Simulation summary

Calculations on SrAg₂SnGe (Imm2) with DFT (PBEsol) (remark: without LO-TO splitting) yield a highest optical phonon frequency at Γ of 214 1/cm.
Calculations on LaP2O4I (P4/mmm) with DFT (PBEsol) yield an electronic DOS in a window of about ±0.2 eV centered on the Fermi energy of 0.220 states/eV per atom.